crystal, symmetry, case, functional, result
Ti3Ag4C2, P-3m1, -, r²SCAN, cell volume per atom 14.5 Å^3/atom
SnPdK2S4, I4/mcm, -, HSE06, calculated energy band gap 2.47 eV
Zn2Ni6C, P4/mmm, -, r²SCAN, elastic shear modulus 88 GPa; elastic modulus (E) 230 GPa
Sn2AuRh, Pmma, -, r²SCAN, compression modulus 114 GPa
Pd2Ag4Sn, Cmmm, -, r2SCAN+rVV10, total magnetic moment per atom 0.00 Bohr magnetons per atom
CoAsS, P2_13, "(201) surface plane, spin-unpolarized", r2SCAN+rVV10, surface energy per unit area 1.85 J/m^2
HfTi2N3, P-3m1, -, r²SCAN, cell volume per atom 10.2 Å^3/atom
CuNaO2, C2/m, -, r2SCAN+U+rVV10, mass density 4.45 g/cm3